Simulation summary

Within r²SCAN, gallium(II) sulfide (GaS) (R-3m, No. 166) (remark: doubtful) is found to have an electron band mass of 0.54 m_e. Within GGA-PBEsol, Co4Pd4PtRu4 (I4/m) is found to have a density of 12.36 g/cm3, an average nearest-neighbor distance of 2.559 Å, a lattice parameter a of 9.518 Å, a c lattice constant of 3.740 Å and an average distance from the Ru site to its 12 nearest neighbors of 2.625 Å. SnBr3 (R-3) was studied in HSE06+D3, where its theoretical direct band gap equals 3.301 eV. MgCu2O3 (Cmmm, No. 65) was studied in HISS, where its average DOS within approximately ±0.2 eV of the Fermi level equals 0.278 states/eV per atom. Within PET-OMAD-S (machine-learned potential), Pb3Si4C2Ge5 (R3m) is found to have a minimum optical phonon frequency ω_min at the Γ point (imaginary modes negative) of 15.05 cm⁻¹. Ag4NiIn3 (P2/m, No. 10) (+2% isotropic strain within the (100) plane) was studied in GGA-PBEsol, where its average DOS within approximately ±0.2 eV of the Fermi level equals 0.335 states/eV per atom, its E(ε) − E(0) equals 5.195 meV per atom and its average in-plane stress (tensile positive) equals 2.292 GPa. ordered W0.75Mo0.25O3 (I4mm, No. 107) was studied in SCAN, where its E_onset (α = 10 μm⁻¹) equals 2.048 eV, its R at 589 nm equals 24.96 %, its n at 589 nm equals 2.892, its n at 193 nm equals 1.434 and its k at 193 nm equals 0.913. Within r²SCAN, Mg3La3NiPd2 (P-62m, No. 189) (+1% isotropic strain within the (10-10) plane) is found to have a mean atomic volume of 23.7 Å^3/atom.